First-principles data

Ni(CH3NC(CH3)NCH2)(Me-amd) adsorbed on Ni/Si-terminated NiSi(010) (axes b < a < c), Me-amd: N,N'-dimethylacetamidinate by rev-vdW-DF2 (remark: the surface itself rearranges) -> d_min(Ni–Si), adsorbate Ni to surface Si 2.24 Å, shortest Ni(adsorbate)–Ni(surface) bond length 2.43 Å, d_min(C–Si), adsorbate C to surface Si 1.97 Å, d_min(N–Si), adsorbate N to surface Si 1.81 Å, d_max(C-N) within the adsorbate 1.47 Å, longest intra-adsorbate C-C bond length 1.51 Å